DFT results

1. Pt2 S2 Sc7 (No. 44): r²SCAN magnetisation 0.027 T, spin polarisation at Fermi level 2 %
2. Cr1 P1 Se3 (No. 62): r²SCAN+rVV10 magnetisation 0.31 T
3. Np2 Si4 Tc3 (No. 14): r²SCAN magnetisation 0.53 T, spin polarisation at Fermi level 40 %
4. Al2 Ni1 Rh4 Zn1 (No. 123): r²SCAN magnetisation 0.25 T, spin polarisation at Fermi level -31 %